Computed values

W (space group Im-3m), randomly distributed F_W substitutional defects, 12.0 per 100 lattice sites
functional: DFT (PBEsol)
remark: the lattice partly rebuilt itself on relaxing
r.m.s. atomic displacement √⟨u²⟩ relative to the lattice sites: 0.43 Å
peak principal strain w.r.t. the perfect crystal of equal volume, any cell, error up to 2 percentage points: 0.5 %

Mo (space group Im-3m), randomly distributed F_Mo substitutional defects, 3.0 per 100 lattice sites
functional: DFT (PBEsol)
remark: many defects may have changed form on relaxing
r.m.s. atomic displacement √⟨u²⟩ relative to the lattice sites: 0.18 Å
peak principal strain w.r.t. the perfect crystal of equal volume, any cell, error up to 2 percentage points: 0.1 %

Mo1 Si2 (space group I4/mmm), site-exchange disorder, long-range order parameter 0.90, where 1 is ordered and 0 random, begun with parallel moments
functional: DFT (PBEsol)
remark: relaxed without spin
r.m.s. atomic displacement √⟨u²⟩ relative to the lattice sites: 0.13 Å
peak principal strain w.r.t. the perfect crystal of equal volume, any cell, error up to 2 percentage points: 0.4 %

CoSi (space group P213), randomly placed interstitial O atoms, 6.2 per 100 lattice sites, begun with parallel moments
functional: DFT (PBEsol)
r.m.s. atomic displacement √⟨u²⟩ relative to the lattice sites: 0.19 Å
peak principal strain w.r.t. the perfect crystal of equal volume, any cell, error up to 2 percentage points: 0.9 %
average CN (interstitial–Si): 2
average CN (interstitial–Co): 2

Cu (space group Fm-3m), randomly distributed Mn_Cu substitutional defects, 2.9 per 100 lattice sites, begun with parallel moments
functional: DFT (PBEsol)
remark: from only two cells
r.m.s. atomic displacement √⟨u²⟩ relative to the lattice sites: 0.02 Å
peak principal strain w.r.t. the perfect crystal of equal volume, any cell, error up to 2 percentage points: 1.5 %

Co1 Si2 (space group Fm-3m), randomly distributed Cl_Co substitutional defects, 12.1 per 100 lattice sites, or 36% of the Co sites
functional: DFT (PBEsol)
remark: the lattice partly rebuilt itself on relaxing; a cell changed shape, which a film might not allow; not fully relaxed
r.m.s. atomic displacement √⟨u²⟩ relative to the lattice sites: 0.95 Å
peak principal strain w.r.t. the perfect crystal of equal volume, any cell, error up to 2 percentage points: 9.4 %